DFT results

1. Cr₂NbMoN₄(11-20) surface (P3m1, no. 156), 4.2 Å film: HSE06 work function 3.81 eV
2. Fe₅Ni(010) surface (C2/m, no. 12), 14.6 Å film: r2SCAN (remark: not the ground state; doubtful) work function 3.75 eV
3. MnPtCuAl (F-43m), (110) surface, 4.2 Å film: r2SCAN work function 4.37 eV
4. Fe₄Pt₃Pd₂(100) surface (C2/m, no. 12), 8.0 Å film: BEEF-vdW work function 4.79 eV
5. Ca₂MgRh₃(10-10) surface (P6₃/mmc, no. 194), 14.2 Å film: BLYP work function 1.91 eV
6. Hf₂CuGe₂(010) surface (C2/m, no. 12), 3.8 Å film: HSE06 work function 4.41 eV
7. Zr2TiCu, (110) film, about 11 Å thick, with Mn for the outermost Cu: HSE06 work function 3.58 eV
8. Ti₂FeIn, (110)-oriented film, about 8 Å thick (on the ordered crystal's own axes), with Cd for the outermost In: LDA work function 4.41 eV